r²SCAN predicts that In2AlO4 in Cmcm, orthorhombic has a theoretical density of 5.53 g cm⁻³, a ΔE vs. competing phases of 163 meV per atom and a cohesive energy of the solid of 4.94 eV atom⁻¹. r²SCAN gives Mg3NiAlMo6N12 in P312, trigonal a G of 182 GPa and an elastic modulus (E) of 444 GPa. r²SCAN gives Ba2BiSbO6 in R-3 a net magnetization of 0.00 μB/atom. r²SCAN predicts that Sr2Mg3O5 in Cmcm, orthorhombic has a volume per atom of 13.6 Å³ per atom.